Computed values

vdW-DF-C09 run on orthorhombic PtAu3 (space group Pmm2) finished: average DOS within approximately ±0.4 eV of the Fermi level = 0.444 states/eV per atom
HSE06 run on hexagonal BaHfAs2 (space group P63/mmc), Va_Hf⁰ defect, supercell size: 32 atoms finished: average DOS within approximately ±0.4 eV of the Fermi level = 0.253 states/eV per atom
r²SCAN run on tetragonal diplatinum silicide, Zn_Pt defect, 6.25% Zn-doped finished: average DOS within approximately ±0.4 eV of the Fermi level = 0.301 states/eV per atom
r2SCAN+SOC run on NiAs-type IrSn, Zr_Sn defect, 4.17% Zr-doped finished: average DOS within approximately ±0.4 eV of the Fermi level = 0.448 states/eV per atom
vdW-DF2 run on tetragonal Rh2NiGa3 (space group P4/mmm) finished: average DOS within approximately ±0.4 eV of the Fermi level = 0.458 states/eV per atom
r2SCAN+rVV10 run on trigonal V2PdAuS4 (space group P-3m1), Mn_V defect, on 1 of 8 sublattice sites finished: average DOS within approximately ±0.4 eV of the Fermi level = 0.402 states/eV per atom
r2SCAN+SOC run on rhombohedral La6Rh2CoAu (space group R3), Pd_Rh defect (next to 1 Au and 6 La), on 1 of 8 sublattice sites finished: average DOS within approximately ±0.4 eV of the Fermi level = 0.827 states/eV per atom
HSEsol run on orthorhombic TaWSi (space group Pnma), Ta_Si⁰ defect, supercell size: 24 atoms finished: average DOS within approximately ±0.4 eV of the Fermi level = 0.438 states/eV per atom
r2SCAN+D3(BJ) run on monoclinic RbTi5Se8 (space group C2/m) finished: average DOS within approximately ±0.4 eV of the Fermi level = 0.657 states/eV per atom
HSE06 run on tetragonal Ca2Pt4AgGa3 (space group P-4m2), Zn_Ga defect (5-fold site), on 1 of 12 sublattice sites finished: average DOS within approximately ±0.4 eV of the Fermi level = 0.298 states/eV per atom
r2SCAN+rVV10 run on orthorhombic NiCuSn2 (space group Pmma), Va_Cu⁰ defect, supercell size: 32 atoms finished: average DOS within approximately ±0.4 eV of the Fermi level = 0.468 states/eV per atom
r2SCAN+SOC run on Sr2Ag4Zn3In (space group P-4m2), neutral Zn vacancy (4-fold site), 30-atom cell finished: average DOS within approximately ±0.4 eV of the Fermi level = 0.449 states/eV per atom
HSE06 run on trigonal TiTa3Nb2C3 (space group P3m1) finished: average DOS within approximately ±0.4 eV of the Fermi level = 0.339 states/eV per atom
HSE06 run on YScAg4 (space group Cmmm), neutral Ag vacancy (next to 5 Ag, 2 Sc and 3 Y), 36-atom cell finished: average DOS within approximately ±0.4 eV of the Fermi level = 0.360 states/eV per atom
PBEsol run on monoclinic YNi11Si (space group C2/m), Si_Ni⁰ defect (next to 12 Ni, 1 Si and 1 Y), supercell size: 26 atoms finished: average DOS within approximately ±0.4 eV of the Fermi level = 1.275 states/eV per atom, maximum spin magnetic moment on a single atom = 0.000 μ_B
vdW-DF-cx run on MoPt4 (space group I4/mmm), Ag substituting for Pt (next to 12 Pt), 12.5% Ag finished: average DOS within approximately ±0.4 eV of the Fermi level = 0.836 states/eV per atom
rev-vdW-DF2 run on monoclinic Ca4LaY3Te7S (space group C2/m), middle impurity pair finished: average DOS within approximately ±0.4 eV of the Fermi level = 0.433 states/eV per atom
HISS run on Zr3PdCu2Al3 (space group P31m), neutral Zr-on-Cu antisite, 27-atom cell finished: average DOS within approximately ±0.4 eV of the Fermi level = 0.440 states/eV per atom
LDA run on tetragonal V2Ru3 (space group I4/mmm) finished: average DOS within approximately ±0.4 eV of the Fermi level = 0.932 states/eV per atom
r²SCAN run on Pt7Cu (space group Fm-3m), Ti substituting for Pt (next to 2 Cu and 10 Pt), 1 in 28 finished: average DOS within approximately ±0.4 eV of the Fermi level = 0.960 states/eV per atom
r2SCAN-L run on trigonal Pd2In3 (space group P-3m1), Sb_In defect (11-fold site), on 1 of 18 sublattice sites (remark: doubtful) finished: average DOS within approximately ±0.4 eV of the Fermi level = 0.309 states/eV per atom
PBEsol run on monoclinic Cu8In3Sn (space group Cm), Va_Cu⁰ defect (site 4 of 4), supercell size: 36 atoms finished: average DOS within approximately ±0.4 eV of the Fermi level = 0.260 states/eV per atom
vdW-DF3-opt1 run on hexagonal Ti4InC2P (space group P-6m2), Sc_Ti defect (site 2 of 2), on 1 of 16 sublattice sites finished: average DOS within approximately ±0.4 eV of the Fermi level = 0.518 states/eV per atom
BEEF-vdW run on rhombohedral Sc2SnAs (space group R-3m) finished: average DOS within approximately ±0.4 eV of the Fermi level = 0.394 states/eV per atom